{"compound": "Nb4Rh5As5", "space_group": "#82", "method": "HSE06", "calculated band gap [eV]": 1.47}
{"compound": "RbGdFeO3", "space_group": "#11", "method": "HSE06", "calculated band gap [eV]": 2.50}